Simulation summary

## gaseous MoCpBr⁺, quartet, cation of: bromo(cyclopentadienyl)molybdenum
ωB97X-D3(BJ) results
Mo Hirshfeld charge: 0.72 e
q_Hirshfeld(Cp): 0.35 e
Br Hirshfeld charge: -0.07 e
Hirshfeld Nα − Nβ for the Mo atom: 2.74
Cp spin population (Hirshfeld): 0.21
Hirshfeld Nα − Nβ for the Br atom: 0.04

## gas-phase unimolecular decomposition of the B₂(OH)₄ cation to the HOBB(OH)₂ cation and neutral OH, parent molecule: tetrahydroxydiboron
ωB97M-V//ωB97X-D3(BJ) results
remark: not checked against measurements; a structure keeps a stray imaginary mode; the ion is at best metastable
D(0 K): 2.83 eV

## CCl₄ adsorbed on hydroxylated α-cristobalite SiO₂(101) with 4.9 single Si–OH groups per nm², molecular adsorption, coverage 0.61 nm⁻²
ωB97M-V//r2SCAN+rVV10 results
remark: the same calculation in r2SCAN+rVV10 missed its lab check
electronic adsorption energy ΔE_ads, exothermic negative: -0.43 eV

## extra H atom at an interstitial site in an amorphous HfO₂ stack between TaN(001) electrodes, O-enriched by 4.8 per nm², at interface 1, 1.8 Å away from the last atomic plane of the electrode, 8.0×10¹³ cm⁻²
HSE06 results
remark: one site in one model; only its sign was checked against measurements
Δφbn (positive if EWF rises): 0.07 eV

## amorphous InGaZnO4 of low density (5.53 g/cm³), Ga atom (bonded to 4 O; 3.94 Å from the defect) at interstitial H (charge -1; as H on metal; nearest metals Zn at 1.6 Å, Zn at 1.7 Å, Zn at 2.9 Å, Zn at 3.1 Å and In at 3.3 Å)
LAK on r2SCAN geometries results
remark: such values missed their lab check; a learned potential made the glass; usually not the lowest form at this charge
gallium-71 quadrupolar coupling C_Q: 34.0 MHz

## anatase TiO₂ in I4₁/amd, substitutional manganese impurity at the titanium site
HSE06 results
remark: this method missed its lab check
most positive thermodynamically stable charge state: 3 e
lowest thermodynamically stable charge state: -1 e

## amorphous indium gallium zinc oxide with an atomic ratio of In:Ga:Zn = 2:1:1, In atom (neighbours O at 2.12, 2.15, 2.23, 2.23, 2.24 and 2.33 Å; nearest metal Zn at 2.89 Å; 4.93 Å from the defect) at an O vacancy (charge +1; the missing O was bonded to 1 In, 1 Ga and 1 Zn; nearest metals Ga at 1.6 Å, In at 2.3 Å, Zn at 2.6 Å, Ga at 3.4 Å and Zn at 3.5 Å)
HSE06 on r2SCAN geometries results
remark: not checked against measurements; a learned potential made the glass; this method's Ga and In couplings were 30 to 70% too small in two measured radicals; the isotropic part lacks core polarization; this form is never the stable one in HSE06
¹¹⁵In Fermi contact hyperfine coupling: 56.3 MHz
¹¹⁵In hyperfine coupling tensor principal component (smallest in magnitude): 54.3 MHz
principal value of A(¹¹⁵In) with the second-largest magnitude: 54.6 MHz
¹¹⁵In HFCC (largest-magnitude principal component): 60.0 MHz

## clean (110) surface of tungsten, inhibitor layer of pyrrole (bound by pyrrole → C4H4N* + ½ H2), lateral cell area: 1.48 nm²
r2SCAN+rVV10 results
remark: this method missed its lab check on layers' densities and losses
stepwise reaction energy per added molecule for a coverage increase from 0 to 0.7 molecules/nm²: -2.07 eV
stepwise reaction energy per added molecule for a coverage increase from 0.7 to 1.3 molecules/nm²: -2.10 eV
stepwise reaction energy per added molecule for a coverage increase from 1.3 to 2 molecules/nm²: -1.99 eV
stepwise reaction energy per added molecule for a coverage increase from 2 to 2.7 molecules/nm²: -2.01 eV
stepwise reaction energy per added molecule for a coverage increase from 2.7 to 3.4 molecules/nm²: -0.55 eV
stepwise reaction energy per added molecule for a coverage increase from 3.4 to 4 molecules/nm²: -0.62 eV

## indium gallium oxide (amorphous, 3 In per 1 Ga), H atom (of a hydroxyl; nearest O at 0.980 and 2.12 Å; its O has Ga at 1.93 Å (which has 4 O), In at 2.23 Å (6 O)) at interstitial H (charge +1; as a hydroxyl; nearest metals Ga at 2.5 Å, In at 2.7 Å, Ga at 2.9 Å, Ga at 3.2 Å and In at 3.2 Å)
r2SCAN results
remark: such values missed their lab check, which had only other elements; a learned potential made the glass
nuclear quadrupole coupling constant C_Q of ²H: 0.253 MHz
ηQ: 0.05

## amorphous Ga-Zn oxide (Ga:Zn = 1:1), O atom (bonded to 2 Ga and 1 Zn; 3.12 Å from the defect) at an O vacancy holding one H (charge -1; as H on metal; the missing O was bonded to 1 Ga and 3 Zn; nearest metals Ga at 1.5 Å, Zn at 1.7 Å, Zn at 1.8 Å, Zn at 2.0 Å and Ga at 3.3 Å)
LAK on r2SCAN geometries results
remark: such values missed their lab check; a learned potential made the glass; metals trap two of the electrons, and in HSE06 such forms are almost never as stable as charge +1
¹⁷O NMR quadrupolar coupling parameter C_Q: 5.75 MHz

## gas-phase ion-pair formation e⁻ + Bi(OMe)3 → Bi(OMe)2⁻ + OCH3⁺ (rearranged) + e⁻
CCSD(T)//ωB97X-D3(BJ) results
remark: not checked against measurements
thermochemical onset at 0 K: 8.48 eV

## cubic NiAl in Pm3̄m, substitutional zirconium impurity at the aluminum site
PBEsol + defect scattering theory results
remark: not checked against measurements
residual resistivity per atomic percent in the dilute limit: 8.12 μΩ cm per at.%

## second intermediate in the aqueous cleavage of the Si-N bond of Si(NHSiH3)2(OH)-NHSiH3 (a cluster model of silicon nitride) by water (helped by ethylenediamine), 3 further explicit waters, etchant at 1 mol/L, associative path; at this point: adduct
B3LYP-D4/C-PCM results
Si-N bond distance (bond to the leaving group): 1.781 angstrom

## InSb-I, substitutional zirconium impurity at the indium site
DD-RSH-CAM + a hydrogenic model with r2SCAN's band mass results
remark: an unsure finite-size correction; spin-orbit coupling matters here, and is left out; less sure for a partly filled d or f shell; this method missed its lab check
transition level ε(1+/0) measured from the VBM: 0.44 eV
transition level ε(1+/0) measured down from the CBM: 0.00 eV

## amorphous In-Ga-Zn oxide (In:Ga:Zn = 1:3:2), Ga atom (bonded to 4 O; 3.77 Å from the defect) at interstitial H (charge -1; as H on metal; nearest metals In at 1.8 Å, Zn at 2.0 Å, In at 2.8 Å, Ga at 2.9 Å and Zn at 3.2 Å)
LAK on r2SCAN geometries results
remark: such values missed their lab check; a learned potential made the glass; usually not the lowest form at this charge
gallium-71 quadrupolar coupling C_Q: 20.4 MHz

## indium gallium oxide (amorphous, 2 In per 1 Ga), O atom (neighbours Ga at 2.00 Å (which has 5 O), In at 2.09 Å (5 O), In at 2.16 Å (6 O), In at 2.44 Å (7 O)), non-defective cell, melt-quench realization 2
r2SCAN ΔSCF results
remark: not checked against measurements; a learned potential made the glass
oxygen 1s core-level binding energy minus its mean value in the film without defects: -0.47 eV